Computed values

Crystal; Space group; Case; Functional; Result
V₃Ir₂; P4/mmm; -; DFT-LDA; average DOS within approximately ±0.2 eV of the Fermi level 1.010 states/eV per atom
ZrHf₄Co; P4/mmm; in the ZrTi₄Co lattice; HSE; theoretical band-gap energy 0.00 eV